Simulation summary

Formula; Symmetry; System; Functional; Computed band gap [eV]
AlGaIn2O6; R3, #146; biaxially strained by -1.5% in the (0001) plane; HSE06@PBE; 3.9